When InBO2 [R-3m, rhombohedral] is calculated with r2SCAN with independent particles and HSE06's gap, at long wavelengths, the IPA birefringence Δn(0) in the static limit is 1.837 and the zero-frequency IPA refractive index n(0) is 2.53.

We ran r2SCAN with independent particles and HSE06's gap, at long wavelengths on ZnMoO4 [P2/c, monoclinic] and found that its IPA birefringence Δn(0) in the static limit is 0.197 and its zero-frequency IPA refractive index n(0) is 2.38.

When KAsP2O8 [P-3, trigonal] is calculated with r2SCAN with independent particles and HSE06's gap, at long wavelengths, the IPA birefringence Δn(0) in the static limit is 0.047 and the zero-frequency IPA refractive index n(0) is 1.64.

When Rb2RhCl4F [P4/mmm, tetragonal] is calculated with r2SCAN+rVV10 with independent particles and HSE06's gap, at long wavelengths, the IPA birefringence Δn(0) in the static limit is 0.165 and the zero-frequency IPA refractive index n(0) is 1.74.

When Rb2CuTaSe4 [Fddd] is calculated with r2SCAN+rVV10 with independent particles and HSE06's gap, at long wavelengths, the IPA birefringence Δn(0) in the static limit is 0.178 and the zero-frequency IPA refractive index n(0) is 2.24.

When Nb2O5 [P4_12_12, tetragonal] is calculated with r2SCAN with independent particles and HSE06's gap, at long wavelengths, the IPA birefringence Δn(0) in the static limit is 0.062 and the zero-frequency IPA refractive index n(0) is 2.16. As measured, Nb2O5 (B, C2/c) has a refractive index of 2.64 (at 632.8 nm).

We ran r2SCAN+rVV10 with independent particles and HSE06's gap, at long wavelengths on NbS2Cl2 [C2/m, monoclinic] and found that its IPA birefringence Δn(0) in the static limit is 0.226 and its zero-frequency IPA refractive index n(0) is 2.43.

We ran r2SCAN with independent particles and HSE06's gap, at long wavelengths on Ba3ReN4F [I4/mcm, tetragonal] and found that its IPA birefringence Δn(0) in the static limit is 0.099 and its zero-frequency IPA refractive index n(0) is 2.31.

When Sb4O5 [I-4m2, tetragonal] is calculated with r2SCAN with independent particles and HSE06's gap, at long wavelengths, the IPA birefringence Δn(0) in the static limit is 0.004 and the zero-frequency IPA refractive index n(0) is 2.14.

When In2Sn17 [C2, monoclinic] is calculated with r2SCAN+rVV10 with independent particles and HSE06's gap, at long wavelengths, the IPA birefringence Δn(0) in the static limit is 0.467 and the zero-frequency IPA refractive index n(0) is 4.33.

When Cd2P2Se6 [R-3, rhombohedral] is calculated with r2SCAN+rVV10 with independent particles and HSE06's gap, at long wavelengths, the IPA birefringence Δn(0) in the static limit is 0.319 and the zero-frequency IPA refractive index n(0) is 2.70.

We ran r2SCAN with independent particles and HSE06's gap, at long wavelengths on defect chalcopyrite CdAl2Se4 [I-4] and found that its IPA birefringence Δn(0) in the static limit is 0.019 and its zero-frequency IPA refractive index n(0) is 2.36.